Simulation summary

Task: estimate the MACE-MPA-0 (machine-learned potential) result for Sc₂AlBiO₆ (space group R3).
Answer: G_VRH 60.90 GPa, Hill Young's modulus E_H 161.5 GPa, elastic modulus C11 259.6 GPa, elastic modulus C12 131.8 GPa, elastic modulus C13 101.6 GPa and elastic modulus C33 217.4 GPa

Task: estimate the SevenNet-0 (machine-learned potential) result for MgZnIn4N4F4 (space group F-43m).
Answer: G_VRH 24.94 GPa, Hill Young's modulus E_H 68.02 GPa, elastic modulus C11 105.9 GPa, elastic modulus C12 71.87 GPa, elastic modulus C44 32.22 GPa and Voigt-Reuss-Hill Poisson ratio ν_VRH 0.364

Task: estimate the EAM (force field) result for Pt₆CuAl (space group P4/mmm).
Answer: G_VRH 67.77 GPa, Hill Young's modulus E_H 186.6 GPa, elastic modulus C11 322.0 GPa, elastic modulus C12 223.1 GPa, elastic modulus C13 221.1 GPa and elastic modulus C33 302.9 GPa

Task: estimate the PET-OMat-S (machine-learned potential) result for VMoGe2Si2 (space group F222).
Answer: G_VRH 109.8 GPa, Hill Young's modulus E_H 269.1 GPa, Voigt-Reuss-Hill Poisson ratio ν_VRH 0.225, polycrystalline P-wave velocity 6.759 km s⁻¹, speed of sound (shear waves, polycrystal) 4.025 km s⁻¹ and θ_D from the mean sound velocity 547.5 K

Task: estimate the MACE-MPA-0 (machine-learned potential) result for LiNi3Cu3Ga (space group Amm2).
Answer: G_VRH 45.94 GPa, Hill Young's modulus E_H 122.3 GPa, Voigt-Reuss-Hill Poisson ratio ν_VRH 0.331, polycrystalline P-wave velocity 4.810 km s⁻¹, speed of sound (shear waves, polycrystal) 2.419 km s⁻¹ and θ_D from the mean sound velocity 355.5 K

Q: What does PET-MAD-S 1.6 (machine-learned potential) give for HgSe2 (space group Pa-3)?
A: The G_VRH is 9.75 GPa, the Hill Young's modulus E_H is 27.34 GPa, the elastic modulus C11 is 53.22 GPa, the elastic modulus C12 is 43.37 GPa and the elastic modulus C44 is 15.36 GPa.

Q: What does PET-OMat-S (machine-learned potential) give for FeRh2Pd (space group P4mm)?
A: The G_VRH is 86.33 GPa, the Hill Young's modulus E_H is 221.5 GPa, the elastic modulus C11 is 315.5 GPa, the elastic modulus C12 is 65.40 GPa, the elastic modulus C13 is 131.3 GPa and the elastic modulus C33 is 243.8 GPa.

Q: What does PET-OMat-S (machine-learned potential) give for Co2HfWO8 (space group Amm2) (remark: not the ground state)?
A: The G_VRH is 25.97 GPa and the Hill Young's modulus E_H is 66.44 GPa.

Task: estimate the PET-OMat-S (machine-learned potential) result for ScPd₅ (space group F4̄3m).
Answer: G_VRH 51.05 GPa, Hill Young's modulus E_H 136.6 GPa, elastic modulus C11 196.3 GPa, elastic modulus C12 112.7 GPa and elastic modulus C44 58.31 GPa

Q: What does PET-OMAD-S (machine-learned potential) give for TiMo₃CN₃ (space group P3m1)?
A: The G_VRH is 197.0 GPa, the Hill Young's modulus E_H is 489.9 GPa, the elastic modulus C11 is 543.5 GPa, the elastic modulus C12 is 170.1 GPa, the elastic modulus C13 is 195.1 GPa and the elastic modulus C33 is 676.1 GPa.

Task: estimate the PET-OMat-S (machine-learned potential) result for HfTaSi₈C₁₀ (space group Cm).
Answer: G_VRH 114.4 GPa and Hill Young's modulus E_H 286.7 GPa

Q: What does r2SCAN meta-GGA give for beta-Cu2HgI4 (space group I-42m)?
A: The G_VRH is 9.00 GPa, the Hill Young's modulus E_H is 23.54 GPa, the elastic modulus C11 is 30.07 GPa, the elastic modulus C12 is 19.86 GPa and the elastic modulus C13 is 15.53 GPa.

Q: What does PET-OMAD-S (machine-learned potential) give for WHf₂SnS₈ (space group C2/m)?
A: The G_VRH is 23.50 GPa and the Hill Young's modulus E_H is 56.72 GPa.

Q: What does MACE-MPA-0+D3(BJ) (machine-learned potential) give for Al2SiGeO7 (space group Cm)?
A: The G_VRH is 78.50 GPa, the Hill Young's modulus E_H is 203.8 GPa, the Voigt-Reuss-Hill Poisson ratio ν_VRH is 0.298, the polycrystalline P-wave velocity is 8.478 km s⁻¹, the speed of sound (shear waves, polycrystal) is 4.545 km s⁻¹ and the θ_D from the mean sound velocity is 688.0 K.

Task: estimate the SevenNet-0 (machine-learned potential) result for InBa₂NbO₆ (space group P4/mmm).
Answer: G_VRH 71.04 GPa, Hill Young's modulus E_H 179.9 GPa, elastic modulus C11 251.9 GPa, elastic modulus C12 84.35 GPa, elastic modulus C13 74.47 GPa and elastic modulus C33 195.2 GPa

Task: estimate the PET-MAD-S 1.6 (machine-learned potential) result for Mg₄Bi₂O₉ (space group P3̄c1).
Answer: G_VRH 77.97 GPa, Hill Young's modulus E_H 197.6 GPa, elastic modulus C11 258.3 GPa, elastic modulus C12 99.96 GPa, elastic modulus C13 79.62 GPa and elastic modulus C33 238.9 GPa

Q: What does PET-OMAD-S (machine-learned potential) give for NbMo₂ (space group I4/mmm)?
A: The G_VRH is 79.21 GPa, the Hill Young's modulus E_H is 212.6 GPa, the elastic modulus C11 is 376.4 GPa, the elastic modulus C12 is 147.1 GPa, the elastic modulus C13 is 151.0 GPa and the elastic modulus C33 is 362.7 GPa.

In the lab, InP (F-43m) shows a shear modulus of 33 GPa and a Young's modulus of 86 GPa.
Task: estimate the Vashishta (force field) result for wurtzite InP (space group P6₃mc).
Answer: G_VRH 31.86 GPa, Hill Young's modulus E_H 82.64 GPa, elastic modulus C11 105.0 GPa, elastic modulus C12 43.20 GPa, elastic modulus C13 46.54 GPa and elastic modulus C33 131.2 GPa

Q: What does PET-OMAD-S (machine-learned potential) give for In₃Al₃PAs₅ (space group P3m1)?
A: The G_VRH is 29.02 GPa, the Hill Young's modulus E_H is 75.23 GPa, the elastic modulus C11 is 105.5 GPa, the elastic modulus C12 is 42.48 GPa, the elastic modulus C13 is 35.02 GPa and the elastic modulus C33 is 117.9 GPa.

Task: estimate the PET-MAD-S 1.6+D3(BJ) (machine-learned potential) result for Cd2Zn2S3Se (space group Pmm2).
Answer: G_VRH 22.05 GPa, Hill Young's modulus E_H 59.50 GPa, Voigt-Reuss-Hill Poisson ratio ν_VRH 0.349, polycrystalline P-wave velocity 4.431 km s⁻¹, speed of sound (shear waves, polycrystal) 2.133 km s⁻¹ and θ_D from the mean sound velocity 252.0 K

Task: estimate the EAM (force field) result for NiPt (space group Pm3̄m) (remark: doubtful: the cell is unstable against strain in DFT).
Answer: G_VRH 36.76 GPa, Hill Young's modulus E_H 104.1 GPa, elastic modulus C11 215.8 GPa, elastic modulus C12 202.6 GPa, elastic modulus C44 93.24 GPa and Voigt-Reuss-Hill Poisson ratio ν_VRH 0.416

Q: What does rigid-ion Morse (force field) give for Sr2ZrTiO6 (space group Amm2) (started as Amm2) (remark: doubtful)?
A: The G_VRH is 101.5 GPa, the Hill Young's modulus E_H is 255.0 GPa, the Voigt-Reuss-Hill Poisson ratio ν_VRH is 0.257, the polycrystalline P-wave velocity is 7.784 km s⁻¹, the speed of sound (shear waves, polycrystal) is 4.452 km s⁻¹ and the θ_D from the mean sound velocity is 621.4 K.

Task: estimate the EAM (force field) result for Co₂PtPd (space group Cmmm).
Answer: G_VRH 66.37 GPa, Hill Young's modulus E_H 181.1 GPa, Voigt-Reuss-Hill Poisson ratio ν_VRH 0.365, polycrystalline P-wave velocity 4.815 km s⁻¹, speed of sound (shear waves, polycrystal) 2.222 km s⁻¹ and θ_D from the mean sound velocity 317.3 K

In experiments on TiO2 (P42/mnm), the shear modulus is 109.48 GPa (rutile, single crystal, 298 K, Hill average from single-crystal constants, Brillouin scattering), the Young's modulus is 290 GPa (rutile) and the Poisson's ratio is 0.28 (rutile).
Task: estimate the DFT (PBEsol) result for rutile TiO₂ (space group P4₂/mnm).
Answer: G_VRH 112.1 GPa, Hill Young's modulus E_H 289.0 GPa, energy relative to the C2/c phase -103.2 meV atom⁻¹ and Voigt-Reuss-Hill Poisson ratio ν_VRH 0.289

Q: What does SevenNet-0 (machine-learned potential) give for Mg₂Co₃O₅ (space group I4̄m2)?
A: The G_VRH is 30.48 GPa, the Hill Young's modulus E_H is 84.18 GPa, the elastic modulus C11 is 173.5 GPa, the elastic modulus C12 is 72.94 GPa, the elastic modulus C13 is 106.5 GPa and the elastic modulus C33 is 139.9 GPa.

Q: What does MACE-MPA-0 (machine-learned potential) give for Ti₂N₂O (space group Cmc2₁)?
A: The G_VRH is 25.73 GPa, the Hill Young's modulus E_H is 68.73 GPa, the Voigt-Reuss-Hill Poisson ratio ν_VRH is 0.336, the polycrystalline P-wave velocity is 6.146 km s⁻¹, the speed of sound (shear waves, polycrystal) is 3.057 km s⁻¹ and the θ_D from the mean sound velocity is 398.3 K.

Task: estimate the PET-OMat-S (machine-learned potential) result for GaAlB2N4 (space group Pm).
Answer: G_VRH 127.2 GPa, Hill Young's modulus E_H 323.0 GPa, Voigt-Reuss-Hill Poisson ratio ν_VRH 0.270, Vickers hardness predicted by an empirical model 19.20 GPa, polycrystalline P-wave velocity 9.781 km s⁻¹ and speed of sound (shear waves, polycrystal) 5.491 km s⁻¹

Q: What does DFT (PBEsol) give for SrNbO₃ (space group Pm3̄m) (lattice fixed to that of SrFeO₃)?
A: The G_VRH is 127.4 GPa, the Hill Young's modulus E_H is 343.8 GPa, the elastic modulus C11 is 768.1 GPa, the elastic modulus C12 is 184.8 GPa, the elastic modulus C44 is 67.62 GPa and the Voigt-Reuss-Hill Poisson ratio ν_VRH is 0.349.

Task: estimate the PET-OMAD-S (machine-learned potential) result for In₃Ga₂AlAs₆ (space group C222).
Answer: G_VRH 29.07 GPa, Hill Young's modulus E_H 74.82 GPa, Voigt-Reuss-Hill Poisson ratio ν_VRH 0.287, Vickers hardness predicted by an empirical model 4.389 GPa, polycrystalline P-wave velocity 4.315 km s⁻¹ and speed of sound (shear waves, polycrystal) 2.358 km s⁻¹

Q: What does PET-MAD-S 1.6 (machine-learned potential) give for Li₂Ca₄HgCd (space group R3̄m)?
A: The G_VRH is 16.99 GPa, the Hill Young's modulus E_H is 41.95 GPa, the elastic modulus C11 is 51.90 GPa, the elastic modulus C12 is 15.27 GPa, the elastic modulus C13 is 11.67 GPa and the elastic modulus C33 is 56.01 GPa.

Task: estimate the SevenNet-l3i5 (machine-learned potential) result for Y₂ScAlO₆ (space group P6̄m2).
Answer: G_VRH 69.90 GPa, Hill Young's modulus E_H 183.2 GPa, elastic modulus C11 237.0 GPa, elastic modulus C12 121.7 GPa, elastic modulus C13 124.3 GPa and elastic modulus C33 236.8 GPa

Q: What does PET-OMat-S (machine-learned potential) give for Ti₂PtNiSi₄ (space group Pm)?
A: The G_VRH is 65.27 GPa, the Hill Young's modulus E_H is 168.8 GPa, the Voigt-Reuss-Hill Poisson ratio ν_VRH is 0.293, the polycrystalline P-wave velocity is 5.885 km s⁻¹, the speed of sound (shear waves, polycrystal) is 3.183 km s⁻¹ and the θ_D from the mean sound velocity is 430.0 K.